Calculated properties

Ga6Se5S, sheet by PBE (remark: doubtful) -> orientationally averaged effective hole mass (harmonic average) 2.867 m0
Li₉P₂N (R-3m), +3% biaxial strain parallel to (10-10), zero out-of-plane strain by PBEsol -> orientationally averaged effective hole mass (harmonic average) 0.918 m0, strain energy 7.653 meV atom⁻¹, mean in-plane stress σ∥ (positive = tensile) 2.337 GPa
ordered ZnS₀.₂Te₀.₈ (R3m) by PBE -> orientationally averaged effective hole mass (harmonic average) 0.193 m0
Zn₃Se₂ (P4mm) by PBE (remark: doubtful: it relaxed to a cell whose proportions differ from the given one's by over 8%) -> orientationally averaged effective hole mass (harmonic average) 0.696 m0